[LDA] Cd4MgZn3O8 (space group P1) (remark: doubtful: it includes the strain energy of another functional's geometry): energy of mixing from CdZnO2 and CdMgO2 in the Cm structure = -0.071 meV/atom
[HSEsol] ZnMgCd2O4 (space group P1) (remark: doubtful: it includes the strain energy of another functional's geometry): energy of mixing from CdZnO2 and CdMgO2 in the Cm structure = -1.371 meV/atom